DFT results

AuCu₂ [Fd-3m] by DFT (PBEsol) → heat of formation 0.02 eV atom⁻¹
TaNbP₂ [P-6m2] by r2SCAN meta-GGA → heat of formation -1.05 eV atom⁻¹
SnFeGe [Ima2], spins ferromagnetic by DFT (PBE) (remark: doubtful: it includes the strain energy of another functional's geometry) → heat of formation 0.02 eV atom⁻¹
RuNiAl2 [P4/mmm] by RPBE → heat of formation -0.68 eV atom⁻¹
1T-WTe₂ by PET-MAD-S 1.6 (machine-learned potential) (remark: doubtful: it includes the strain energy of another functional's geometry) → heat of formation 0.12 eV atom⁻¹ [experiment: WTe2 (Pmn21): formation enthalpy -38 kJ/mol (single crystal, 298.15 K, fluorine combustion calorimetry)]
Hf₂SnS₆ [P-3m1] by PBE+D3(BJ) → heat of formation -1.31 eV atom⁻¹
Na₃YCl₆ [Fm-3m] by SCAN (remark: doubtful: it includes the strain energy of another functional's geometry) → heat of formation -2.16 eV atom⁻¹
TaSnTe₄ [P-6m2] by DFT-LDA (remark: doubtful: it includes the strain energy of another functional's geometry) → heat of formation -0.10 eV atom⁻¹
γ-GaSe by PET-MAD-S 1.6 (machine-learned potential) (remark: doubtful: it includes the strain energy of another functional's geometry) → heat of formation -0.69 eV atom⁻¹ [experiment: GaSe (phase not stated): formation enthalpy -35 kcal/mol (298 K, combustion calorimetry)]
BaTiAg₂Sb₄ [P4mm] by PET-OMAD-S (machine-learned potential) → heat of formation -0.34 eV atom⁻¹
ZnGeCSe [I2₁2₁2₁] by DFT (PBE) (remark: doubtful: it includes the strain energy of another functional's geometry) → heat of formation 0.22 eV atom⁻¹
Pb₂NbSnO₆ [I4mm] by DFT (PBE) (remark: doubtful: it includes the strain energy of another functional's geometry) → heat of formation -1.76 eV atom⁻¹